DFT results

Slack's formula on r2SCAN's elastic constants predicts that LaNdO2(O2) (Cm) has a Slack-model lattice thermal conductivity κ_L at 300 K of 8.1 W m-1 K-1.

Slack's formula on r2SCAN+D4's elastic constants predicts that tungsten sulfoselenide (P-3m1) has a Slack-model lattice thermal conductivity κ_L at 300 K of 1.2 W m-1 K-1.